Task: estimate the r2SCAN+rVV10 result for the etch step *Al + *NH2 + HF(g) + NH3(g) → *Al-F + NH3(g) + NH3(g) (HF turning NH2 into NH3, with NH3 as the proton's relay) on AlN(0001) with 3 NH2 + 1 NH3 per four top-layer Al atoms, one on each (1.00 nm² slab model) (remark: the polar slab has an unscreened field).
Answer: Al–F distance of the newly created bond at the product geometry 1.72 angstrom